Within DFT (r2SCAN), a single water molecule incorporated molecularly or as two hydroxyl groups in amorphous InGaZnO₄ with a low density of 4.75 g cm⁻³ (at a site beside a void where it rests at charge 0 as two hydroxyls, with O bonded to Zn at 2.08 Å, In at 2.22 Å, Zn at 2.23 Å, and O bonded to Zn at 2.01 Å, In at 2.36 Å, In at 2.37 Å) (remark: a learned potential made the glass; not checked against measurements, and a related check on crystals missed; one site in one model) is found to have a dissociation energy ΔE_diss (intact molecule → two hydroxyls) of -0.55 eV.